When interstitial Pd in ZnZr6N4 in Cmcm is calculated with DFT (r2SCAN) (remark: with one Zn atom pushed out of its site, with the framework broken), the binding energy Eb of one inserted Pd atom is -3.84 eV. When Sm3OSF5 in #6 is calculated with DFT (r2SCAN), the mean atomic volume is 14.9 Å³/atom. When Mg3ZnTe4 in I-42m is calculated with hybrid DFT (HSE06), the theoretical smallest direct gap is 2.92 eV, the theoretical band gap with SOC is 2.63 eV, the ρ_calc is 4.13 g cm⁻³ and the energy relative to the most stable decomposition products is 10 meV/atom. When Ti4CrBi2 in I4/mcm is calculated with DFT (r2SCAN), the maximum local magnetic moment is 1.10 μB, the net magnetization is 0.02 T, the absolute DOS spin polarization at EF is 30 % and the energy of the lowest non-ferromagnetic order relative to the ferromagnetic state is 5 meV per magnetic atom.